1. V_O near the a-La2O3/a-HfO2 interface, 0.4 Å into the amorphous HfO2 from interface 2, at a site bonded to 3 Hf + 1 La: HSE06 (remark: one site in one model; a metastable level; not converged with the cell's size; this method missed its lab check; includes rebonding) charge transition level above the a-La2O3 VBM for +1 → 0, at the fixed geometry of the initial charge state 4.72 eV, relaxation energy after the vertical transition from charge +1 to 0 1.21 eV, charge transition level above the a-La2O3 VBM for 0 → +1, at the fixed geometry of the initial charge state 1.84 eV, relaxation energy after the vertical transition from charge 0 to +1 1.68 eV, mass-weighted atomic displacement on charge capture or emission, ΔQ (+1/0) 23.3 amu^½ Å